Computed values

HfZr2TiO8 (I-4) by PBE+U (remark: doubtful: it includes the strain energy of another functional's geometry) => energy of mixing from HfZrO4 and ZrTiO4 in the I41/a structure 0.340 meV/atom